Simulation summary

Within DFT (r2SCAN), MnAg3In2 in Pm is found to have a modulus of rigidity (G) of 32 GPa and a Young's modulus of 86 GPa.